We ran RPBE on an isolated W adatom on Cu(111) whose top layer contains Zn at a fraction of 1/4 (remark: not checked against measurements; the added element's arrangement is assumed) and found that its E$_a$ for hopping along the fast-diffusion direction is 0.228 eV.